At the r2SCAN+D3(BJ) level, rhombohedral Sb3AsS3 (R-3m) (+1.5% biaxial strain in the (0001) plane, other dimensions held) shows a mean NN distance of 2.717 Å, a minimum first-shell distance around Sb of 2.673 Å and a longest Sb–neighbour distance in the first coordination sphere of 2.908 Å.

At the HSE06+D3 level, monoclinic CaAu2GeS2Se2 (C2) (+2.4% biaxial strain in the (100) plane, other dimensions held) shows a mean NN distance of 2.385 Å, a minimum first-shell distance around Au of 2.326 Å and a longest Au–neighbour distance in the first coordination sphere of 2.442 Å.

At the HSE level, orthorhombic SrCaZnP2 (Cmc2_1) (-3% biaxial strain in the (001) plane, other dimensions held) shows a mean NN distance of 2.612 Å, a minimum first-shell distance around P of 2.396 Å and a longest P–neighbour distance in the first coordination sphere of 3.048 Å.

At the r²SCAN level, cubic Sr6Al2O (Fm-3m) (on the lattice of Sr6In2O) shows a mean NN distance of 2.841 Å and a mean distance d_avg of the 12 nearest atoms from the Al site of 3.776 Å.

At the HSE level, Rb2ZnSnTe4 (I-42m) (-1.5% uniaxial strain along [001], other dimensions held) shows a mean NN distance of 2.938 Å, a minimum first-shell distance around Sn of 2.760 Å and a longest Sn–neighbour distance in the first coordination sphere of 2.760 Å.

At the GGA-PBEsol level, VF3 (Pm-3m) (spins 90° spiral) shows a mean NN distance of 1.918 Å.

According to r²SCAN, monoclinic Mo2WIn3O12 (C2/m) (on the lattice of Mo2WAl3O12) has a mean NN distance of 1.855 Å and a mean distance d_avg of the 6 nearest atoms from the In site of 1.987 Å.

At the HSE level, rhombohedral MgPb3Se2Te2 (R3m) (-3% biaxial strain in the (10-10) plane, other dimensions held) shows a mean NN distance of 2.952 Å, a minimum first-shell distance around Pb of 2.983 Å and a longest Pb–neighbour distance in the first coordination sphere of 3.187 Å.